Crystal, Symmetry, Functional, Result
K2Zr(OH)6, R-3, r²SCAN, number of electrons in occupied 1s states per H atom 0.3; band center ε_1s − E_VBM of occupied H states -4.63 eV
Li3CuS2, Ibam, r²SCAN, number of electrons in occupied 3d states per Cu atom 9.7; band center ε_3d − E_VBM of occupied Cu states -1.56 eV; number of electrons in occupied 3p states per S atom 5.3; band center ε_3p − E_VBM of occupied S states -2.74 eV
CaLaPd5Sb2, P4/mmm, r²SCAN, number of electrons in occupied 5s states per Sb atom 1.5; centre of gravity of the occupied Sb 5s states with respect to the Fermi energy -10.45 eV; number of electrons in occupied 5p states per Sb atom 3.5; centre of gravity of the occupied Sb 5p states with respect to the Fermi energy -3.94 eV
Na3Tl3HgCl8, R-3m, r²SCAN+rVV10, number of electrons in occupied 6s states per Tl atom 1.9; band center ε_6s − E_VBM of occupied Tl states -3.11 eV; number of electrons in occupied 6p states per Tl atom 0.8; number of electrons in occupied 5d states per Hg atom 10; band center ε_5d − E_VBM of occupied Hg states -5.42 eV; number of electrons in occupied 3p states per Cl atom 5.6
CaAu4ZnIn2, R-3m, r²SCAN, number of electrons in occupied 5d states per Au atom 9.7; centre of gravity of the occupied Au 5d states with respect to the Fermi energy -4.82 eV; number of electrons in occupied 3d states per Zn atom 10; centre of gravity of the occupied Zn 3d states with respect to the Fermi energy -7.82 eV; number of electrons in occupied 5s states per In atom 1.5; centre of gravity of the occupied In 5s states with respect to the Fermi energy -5.75 eV
BaAu4Bi4, P4_2/nmc, r²SCAN+rVV10, number of electrons in occupied 6p states per Bi atom 3.5; centre of gravity of the occupied Bi 6p states with respect to the Fermi energy -3.26 eV
Pt6AuSn, P4/mmm, r²SCAN, number of electrons in occupied 5p states per Sn atom 2.5; centre of gravity of the occupied Sn 5p states with respect to the Fermi energy -5.30 eV
MnRuAs, Pnma, r²SCAN, number of electrons in occupied 3d states per Mn atom 5.5; centre of gravity of the occupied Mn 3d states with respect to the Fermi energy -3.28 eV; number of electrons in occupied 4d states per Ru atom 7.4; centre of gravity of the occupied Ru 4d states with respect to the Fermi energy -2.80 eV; number of electrons in occupied 4s states per As atom 1.6; centre of gravity of the occupied As 4s states with respect to the Fermi energy -12.70 eV
YZrMn4Ge4, P4/mmm, r²SCAN, number of electrons in occupied 4s states per Ge atom 1.4; centre of gravity of the occupied Ge 4s states with respect to the Fermi energy -9.47 eV; number of electrons in occupied 4p states per Ge atom 3.3; centre of gravity of the occupied Ge 4p states with respect to the Fermi energy -3.50 eV
Mg5NiAg2, Pbam, r²SCAN, number of electrons in occupied 3d states per Ni atom 9.2; centre of gravity of the occupied Ni 3d states with respect to the Fermi energy -1.43 eV; number of electrons in occupied 4d states per Ag atom 9.9; centre of gravity of the occupied Ag 4d states with respect to the Fermi energy -5.51 eV
Co5NiAl6, Cmmm, r²SCAN, number of electrons in occupied 3d states per Co atom 8.1; centre of gravity of the occupied Co 3d states with respect to the Fermi energy -2.04 eV; number of electrons in occupied 3d states per Ni atom 8.9; centre of gravity of the occupied Ni 3d states with respect to the Fermi energy -2.60 eV; number of electrons in occupied 3p states per Al atom 2.3; centre of gravity of the occupied Al 3p states with respect to the Fermi energy -4.43 eV
C10H7NS, P-1, r²SCAN+rVV10, number of electrons in occupied 2p states per C atom 2.8; band center ε_2p − E_VBM of occupied C states -4.74 eV; number of electrons in occupied 1s states per H atom 0.7; band center ε_1s − E_VBM of occupied H states -5.31 eV; number of electrons in occupied 2p states per N atom 3.5; band center ε_2p − E_VBM of occupied N states -3.35 eV
ZrMoSb4, Cm, r²SCAN, number of electrons in occupied 4d states per Zr atom 3.2; centre of gravity of the occupied Zr 4d states with respect to the Fermi energy -2.16 eV; number of electrons in occupied 4d states per Mo atom 5.5; centre of gravity of the occupied Mo 4d states with respect to the Fermi energy -2.44 eV; number of electrons in occupied 5s states per Sb atom 1.6; centre of gravity of the occupied Sb 5s states with respect to the Fermi energy -9.57 eV
KNa2BaFeTi3Si4O18, P1, r²SCAN+U, number of electrons in occupied 3p states per K atom 6.0; band center ε_3p − E_VBM of occupied K states -11.32 eV; number of electrons in occupied 5p states per Ba atom 5.9; band center ε_5p − E_VBM of occupied Ba states -10.72 eV; number of electrons in occupied 3d states per Fe atom 5.6; band center ε_3d − E_VBM of occupied Fe states -5.43 eV
La5Cu2Zn5, C2/m, r²SCAN, number of electrons in occupied 5d states per La atom 2.6; centre of gravity of the occupied La 5d states with respect to the Fermi energy -1.68 eV; number of electrons in occupied 4f states per La atom 0.2; centre of gravity of the occupied La 4f states with respect to the Fermi energy -1.16 eV; number of electrons in occupied 3d states per Cu atom 9.7; centre of gravity of the occupied Cu 3d states with respect to the Fermi energy -3.26 eV
La3Mg2Ga, Cmmm, r²SCAN, number of electrons in occupied 4p states per Ga atom 2.1; centre of gravity of the occupied Ga 4p states with respect to the Fermi energy -1.31 eV
Rb2TiCl4F2, C2/m, r²SCAN+rVV10, number of electrons in occupied 2p states per F atom 5.5; band center ε_2p − E_VBM of occupied F states -3.48 eV
Ba6PdAg2N, P2_1/c, r²SCAN, number of electrons in occupied 2p states per N atom 4.8; centre of gravity of the occupied N 2p states with respect to the Fermi energy -1.73 eV
SrMg3Rh, Pm-3m, r²SCAN, number of electrons in occupied 4d states per Rh atom 9.1; centre of gravity of the occupied Rh 4d states with respect to the Fermi energy -2.34 eV
BaLa2Ta2N6, I4/mmm, r²SCAN, number of electrons in occupied 5d states per Ta atom 2.7; centre of gravity of the occupied Ta 5d states with respect to the Fermi energy -3.80 eV; number of electrons in occupied 2p states per N atom 4.1; centre of gravity of the occupied N 2p states with respect to the Fermi energy -2.84 eV
CaPt5Ga2, Immm, r²SCAN, number of electrons in occupied 5d states per Pt atom 9.0; centre of gravity of the occupied Pt 5d states with respect to the Fermi energy -3.27 eV; number of electrons in occupied 4s states per Ga atom 1.3; centre of gravity of the occupied Ga 4s states with respect to the Fermi energy -7.23 eV; number of electrons in occupied 4p states per Ga atom 2.3; centre of gravity of the occupied Ga 4p states with respect to the Fermi energy -4.22 eV
Eu3AuO6, P-1, r²SCAN, number of electrons in occupied 2p states per O atom 4.8; band center ε_2p − E_VBM of occupied O states -2.64 eV
NbAuIn2, P4/mmm, r²SCAN, number of electrons in occupied 4d states per Nb atom 4.6; centre of gravity of the occupied Nb 4d states with respect to the Fermi energy -2.11 eV; number of electrons in occupied 5d states per Au atom 9.6; centre of gravity of the occupied Au 5d states with respect to the Fermi energy -5.22 eV; number of electrons in occupied 5s states per In atom 1.0; centre of gravity of the occupied In 5s states with respect to the Fermi energy -6.62 eV
Hf2NiGe, P21/m, r²SCAN, number of electrons in occupied 5d states per Hf atom 3.0; centre of gravity of the occupied Hf 5d states with respect to the Fermi energy -2.15 eV; number of electrons in occupied 3d states per Ni atom 8.7; centre of gravity of the occupied Ni 3d states with respect to the Fermi energy -2.44 eV; number of electrons in occupied 4s states per Ge atom 1.3; centre of gravity of the occupied Ge 4s states with respect to the Fermi energy -9.24 eV